Calculated properties

crystal	space group	system	method	remark	result
MnPt6Zn5	Cmmm	-	MACE-MPA-0 (machine-learned potential)	not the ground state	frequency of the lowest Γ-point optical mode (negative values denote imaginary frequencies) 67.78 cm⁻¹
YSb4Te7	P-3m1	Sn substituting for Sb (3-fold site), 1 in 12	r2SCAN+rVV10	doubtful: it includes the strain energy of another functional's geometry	ΔE_sub -1.14 eV
rhombohedral Ga3Al2P4Sb	R3m	-	HSE06 hybrid DFT	-	volume per atom 22.0 Å³/atom
Ti3Mn3SiAs2	P-62m	-	r2SCAN meta-GGA	doubtful	density of states within about 0.4 eV of the Fermi energy 0.646 states/eV per atom; spin polarization near the Fermi level -18.87 %; maximum atom-resolved spin moment 3.270 μ_B